(101) surface of α-cristobalite SiO$_2$ with 4.9 Q³ silanols/nm², band of the bend of OH bonded to Si (mixed with the Si-O stretch of OH bonded to Si; motion of the slab's own bonds; the lower in wavenumber of 2 such; one mode per cell) at the reacting site before the step O-SiMe3* + AlCl3 → O-AlCl2* + SiMe3Cl (earlier: SiMe3(NMe2) binds at O-H and loses NMe2 as HNMe2), 1.6 nm² cell by DFT-PBEsol (remark: such values missed their lab check in r2SCAN+rVV10) -> harmonic frequency ω 873 1/cm
gaseous ZrF4(py), name: tetrafluoro(pyridine)zirconium by G0W0@ωB97X-D3(BJ)//ωB97X-D3(BJ) (remark: not checked against measurements) -> binding energy of the occupied level numbered 7 from the HOMO, degenerate sets counted once 14.2 eV, binding energy of the occupied level numbered 8 from the HOMO, degenerate sets counted once 14.7 eV, binding energy of the occupied level numbered 9 from the HOMO, degenerate sets counted once 15.1 eV, binding energy of the occupied level numbered 10 from the HOMO, degenerate sets counted once 15.1 eV, binding energy of the occupied level numbered 11 from the HOMO, degenerate sets counted once 15.4 eV, binding energy of the occupied level numbered 12 from the HOMO, degenerate sets counted once 15.7 eV
α-quartz GeO$_2$ (P3$_1$21), Mg-for-Ge substitution (Mg$_{\mathrm{Ge}}$), net spin 0 μB at charge 0 and 1 μB at charge -1, in a metastable form at charge 0 by hybrid DFT (HSE06) (remark: it has rearranged away from the named sites; a lower electronic state was found; from an extrapolated curve; such values missed their lab check) -> Franck–Condon shift d$_{FC}$ in charge state -1, from the geometry of charge state 0 4.43 eV
O interstitial in amorphous In-Ga-O (In:Ga = 3:1), at a site where it rests at charge 0 as a peroxide ion, with O bonded to In at 2.16 Å, In at 2.25 Å, In at 2.45 Å, and O bonded to Ga at 2.01 Å, In at 2.10 Å, Fermi level at the conduction band minimum, against ½O2 by hybrid DFT (HSE06) (remark: a learned potential made the glass; not checked against measurements, and a related check on crystals missed; one site in one model) -> E$_{form}$, charge state -2 -0.44 eV
rhombohedral LaAlO3 (R-3c), Nb on Al's site by DFT (r2SCAN) -> nearest-neighbour distance d$_{NN}$ of Nb (neighbour: O), charge -1 2.08 Å, Δr(Nb) from the lattice site, q = -1 0.00 Å
gaseous Co(OH)2, name: dihydroxocobalt by binary-encounter-Bethe (BEB) theory on G0W0 levels//ωB97X-D3(BJ) (remark: not checked against measurements) -> maximum total electron-impact ionization cross section 7.87 Å², electron energy E$_{max}$ at peak ionization cross section 100 eV
gaseous IF2, name: iodine difluoride by G0W0@ωB97X-D3(BJ)//ωB97X-D3(BJ) (remark: not checked against measurements) -> binding energy of the occupied level numbered 13 from the HOMO, degenerate sets counted once 24.0 eV, binding energy of the occupied level numbered 14 from the HOMO, degenerate sets counted once 35.9 eV
HfSiO4 (I41/amd), Si on Hf's site next to Y on Hf's site, charge 0, spin 1/2, about Cs symmetry by DD-PBE0 on HSE06 geometries (remark: a lower, rearranged state exists) -> net spin magnetization summed over all Hf sites 0.00 electrons, net spin magnetization summed over all O sites 1.01 electrons, net spin magnetization summed over all Si sites -0.01 electrons, net spin magnetization summed over all Y sites 0.00 electrons
the product complex of the gas-phase ligand exchange Nb((CH3)3CN)(N(CH3)2)3 + Si2H6 → NbH((CH3)3CN)(N(CH3)2)2 + CH3N(CH3)SiH2SiH3, singlet by ωB97M-V//ωB97X-D3(BJ) (remark: not checked against measurements) -> enthalpy relative to the separated reactants at 298 K -7.9 kJ mol⁻¹
H_i near the a-HfO$_2$/a-Al$_2$O$_3$ interface, 1.1 Å into the amorphous Al2O3 from interface 1, bonded to 1 O at charge +1, bonded to 1 Al + 1 Hf at charge -1 by TASK (remark: one site in one model; its depth differs with its charge; the same calculation in HSE06 missed its lab check) -> thermodynamic charge-state transition energy (+1/-1) measured from the valence band top of amorphous HfO$_2$ 3.15 eV
H2O attack and B-N bond breaking in B(NH$_2$)(OH)-NHB(NH$_2$)$_2$ (cluster representing boron nitride), in water, 3 further explicit waters, in pure water, associative path by r²SCAN-D4/SMD//B3LYP-D4 (remark: this method missed its lab check) -> overall free-energy barrier ΔG‡ (25 °C, largest climb from the reactants or any earlier minimum) 69.2 kJ mol⁻¹, log10(k$_{Eyring}$/s⁻¹) per bond at 25 °C in pure water 0.7
hydroxylated anatase TiO2(001), with 4.7 terminal OH per nm², reaction O-H* + TiCp2Me2 → O-Ti(C5H5)2Me* + CH4 (first ligand exchange), 1.28 nm² cell by HSE06-D3(BJ)//r²SCAN+rVV10 (remark: not checked against measurements) -> E$_{ads}$ of the unreacted molecule (negative = bound) -0.94 eV, E(separated products) − E(separated reactants) -2.46 eV, reaction energy ΔE, separated reactants → adsorbed products (before desorption) -2.70 eV, energy required to desorb the gaseous product 0.24 eV
otherwise clean Si(001)-2×1, reaction CH2* → CH* + H* (decomposition of an adsorbed fragment; the group's H moves to a surface Si atom that is two bonds from its site) bridging the two atoms of one dimer (Si and Si), 2.36 nm² cell by r²SCAN+rVV10 (remark: not checked against measurements) -> energy change of the reaction 0.68 eV, energy of reaction to the product, lowest-energy site found 0.60 eV
polar Pca2₁ phase of HfO$_2$ with 6.25 cat.% La and 6.25 cat.% Ta, (001) film at +2% biaxial strain, one quasi-random Hf28La2Ta2O64 cell, uniform polarization reversal through the tetragonal structure by r²SCAN+rVV10 (remark: the tetragonal structure is no minimum here, so the path may pass by others) -> anion switching displacement relative to the cations (mean) 0.507 Å, average effective charge carried by an anion during switching -1.86 e
bare Rh(111), ordered monolayer of the phosphonic acid C11H25O3P (R-PO(OH)2 → RPO3H* + ½ H2, R = undecyl) by rev-vdW-DF2 (remark: not checked against measurements; a small difference, which magnifies errors) -> differential reaction energy per molecule from 3.22 to 4.02 molecules/nm² (negative = favorable) -2.5 eV, differential reaction energy per molecule from 4.02 to 4.60 molecules/nm² (negative = favorable) -2.3 eV
cubic Al$_2$Pt (Fm$\bar{3}$m), isolated 1.46 nm thick (110) slab, 7 atomic layers, 300 K, current along [1-10] by PBEsol on rescaled r²SCAN geometries (remark: not checked against measurements) -> ballistic conductance per unit width 13.2 G₀/nm, area-specific ballistic conductance G$_{bal}$/A 0.702 ×10¹⁵ S/m², per-area ballistic conductance ratio (G/A)/(G/A)_bulk 0.789, bulk-normalized conductivity (CRTA, same τ as bulk) 0.603